We ran r2SCAN meta-GGA on Ca4Pd3Au (Pmm2) and found that its rigidity modulus is 23.1 GPa, its Young's modulus is 60.6 GPa, its transverse contraction ratio is 0.31, its ρ_calc is 5.92 g/cm3, its bulk modulus of elasticity is 52.8 GPa and its AU is 0.55.

We ran r2SCAN meta-GGA on MgRh5In4 (P4/mmm, tetragonal) and found that its rigidity modulus is 74.8 GPa, its Young's modulus is 194 GPa, its transverse contraction ratio is 0.30, its ρ_calc is 10.3 g/cm3, its bulk modulus of elasticity is 161 GPa and its AU is 0.25.

We ran r2SCAN+rVV10 on C10H9BrCuNS (P-1, triclinic) and found that its rigidity modulus is 4.6 GPa, its Young's modulus is 12.2 GPa, its transverse contraction ratio is 0.33, its ρ_calc is 2.07 g/cm3, its bulk modulus of elasticity is 11.0 GPa and its AU is 4.8.

When Y2CoRhAl4 (Amm2, orthorhombic) is calculated with r2SCAN meta-GGA, the rigidity modulus is 48.5 GPa, the Young's modulus is 124 GPa, the transverse contraction ratio is 0.28, the ρ_calc is 5.09 g/cm3, the bulk modulus of elasticity is 92.0 GPa and the AU is 0.87.

When CrNi6Sb (P4/mmm, tetragonal) is calculated with r2SCAN meta-GGA, the rigidity modulus is 87.0 GPa, the Young's modulus is 227 GPa, the transverse contraction ratio is 0.30, the ρ_calc is 9.27 g/cm3, the bulk modulus of elasticity is 194 GPa and the AU is 0.48.

When Sc3RuC4 (Immm, orthorhombic) is calculated with r2SCAN meta-GGA, the rigidity modulus is 121 GPa, the Young's modulus is 300 GPa, the transverse contraction ratio is 0.24, the ρ_calc is 5.12 g/cm3, the bulk modulus of elasticity is 188 GPa and the AU is 0.26.

When Mg2AgZnGa (P2_1/m, monoclinic) is calculated with r2SCAN meta-GGA, the rigidity modulus is 24.6 GPa, the Young's modulus is 65.4 GPa, the transverse contraction ratio is 0.33, the ρ_calc is 5.36 g/cm3, the bulk modulus of elasticity is 63.8 GPa and the AU is 1.5.

We ran r2SCAN meta-GGA on ScRu4Ge3 (I4/mmm, tetragonal) and found that its rigidity modulus is 91.4 GPa, its Young's modulus is 240 GPa, its transverse contraction ratio is 0.32, its ρ_calc is 9.86 g/cm3, its bulk modulus of elasticity is 217 GPa and its AU is 0.51.

We ran r2SCAN+rVV10 on SnGe7Te8 (R3m, rhombohedral) and found that its rigidity modulus is 26.7 GPa, its Young's modulus is 64.2 GPa, its transverse contraction ratio is 0.20, its ρ_calc is 6.13 g/cm3, its bulk modulus of elasticity is 32.6 GPa and its AU is 2.7.

We ran r2SCAN meta-GGA on Y4InC2S (P-6m2, hexagonal) and found that its rigidity modulus is 53.2 GPa, its Young's modulus is 132 GPa, its transverse contraction ratio is 0.25, its ρ_calc is 5.15 g/cm3, its bulk modulus of elasticity is 86.7 GPa and its AU is 0.23.

When Pt5ZnP (P4/mmm, tetragonal) is calculated with r2SCAN meta-GGA, the rigidity modulus is 79.8 GPa, the Young's modulus is 215 GPa, the transverse contraction ratio is 0.35, the ρ_calc is 17 g/cm3, the bulk modulus of elasticity is 233 GPa and the AU is 0.61.

When MnTeSe4 (C2/m) is calculated with r2SCAN+rVV10, the rigidity modulus is 18.3 GPa, the Young's modulus is 46.4 GPa, the transverse contraction ratio is 0.27, the ρ_calc is 5.69 g/cm3, the bulk modulus of elasticity is 27.3 GPa and the AU is 2.9.

As measured, CaBPO5 (P3121) has a density of 3.15 g/cm³ (trigonal, X-ray density). When CaBPO5 (P3121) is calculated with r2SCAN meta-GGA, the rigidity modulus is 59.8 GPa, the Young's modulus is 151 GPa, the transverse contraction ratio is 0.26, the ρ_calc is 3.16 g/cm3, the bulk modulus of elasticity is 107 GPa and the AU is 0.33.

We ran r2SCAN meta-GGA on L21 LuCu2In and found that its rigidity modulus is 47.5 GPa, its Young's modulus is 123 GPa, its transverse contraction ratio is 0.30, its ρ_calc is 10.1 g/cm3, its bulk modulus of elasticity is 102 GPa and its AU is 0.62.

We ran r2SCAN meta-GGA on EuBi2O4I (P4/mmm, tetragonal) and found that its rigidity modulus is 38.9 GPa, its Young's modulus is 98.5 GPa, its transverse contraction ratio is 0.26, its ρ_calc is 8.37 g/cm3, its bulk modulus of elasticity is 63.3 GPa and its AU is 1.2.

When C2H2N8O3Pb (C2/c, monoclinic) is calculated with r2SCAN+rVV10, the rigidity modulus is 21.9 GPa, the Young's modulus is 57.2 GPa, the transverse contraction ratio is 0.31, the ρ_calc is 3.91 g/cm3, the bulk modulus of elasticity is 44.7 GPa and the AU is 2.6.

When HfCoIrGa (F-43m, cubic) is calculated with r2SCAN meta-GGA, the rigidity modulus is 75.4 GPa, the Young's modulus is 201 GPa, the transverse contraction ratio is 0.33, the ρ_calc is 14 g/cm3, the bulk modulus of elasticity is 199 GPa and the AU is 0.54.

When MgHg2Cd2Te5 (I-4m2, tetragonal) is calculated with r2SCAN+rVV10, the rigidity modulus is 13.4 GPa, the Young's modulus is 36.2 GPa, the transverse contraction ratio is 0.36, the ρ_calc is 6.22 g/cm3, the bulk modulus of elasticity is 42.0 GPa and the AU is 1.1.

We ran r2SCAN meta-GGA on Ba3Gd2O7 (I4/mmm, tetragonal) and found that its rigidity modulus is 49.3 GPa, its Young's modulus is 126 GPa, its transverse contraction ratio is 0.28, its ρ_calc is 6.52 g/cm3, its bulk modulus of elasticity is 94.9 GPa and its AU is 0.18.

We ran r2SCAN meta-GGA on SrCa2MgNi (P4/mmm, tetragonal) and found that its rigidity modulus is 16.9 GPa, its Young's modulus is 42.1 GPa, its transverse contraction ratio is 0.25, its ρ_calc is 2.63 g/cm3, its bulk modulus of elasticity is 27.7 GPa and its AU is 0.12.

When Ca2RhPdSn4 (Amm2, orthorhombic) is calculated with r2SCAN meta-GGA, the rigidity modulus is 32.4 GPa, the Young's modulus is 84.1 GPa, the transverse contraction ratio is 0.30, the ρ_calc is 6.99 g/cm3, the bulk modulus of elasticity is 67.2 GPa and the AU is 0.99.

We ran r2SCAN meta-GGA on Y3Pd2Al4 (C2/m) and found that its rigidity modulus is 46.4 GPa, its Young's modulus is 118 GPa, its transverse contraction ratio is 0.27, its ρ_calc is 5.22 g/cm3, its bulk modulus of elasticity is 83.6 GPa and its AU is 0.30.

When Mg3Pt4In (I4/mmm, tetragonal) is calculated with r2SCAN meta-GGA, the rigidity modulus is 70.8 GPa, the Young's modulus is 183 GPa, the transverse contraction ratio is 0.29, the ρ_calc is 12.6 g/cm3, the bulk modulus of elasticity is 146 GPa and the AU is 0.38.

When Ta6Cr7 (R-3m) is calculated with r2SCAN meta-GGA, the rigidity modulus is 77.9 GPa, the Young's modulus is 211 GPa, the transverse contraction ratio is 0.36, the ρ_calc is 12.7 g/cm3, the bulk modulus of elasticity is 243 GPa and the AU is 0.02.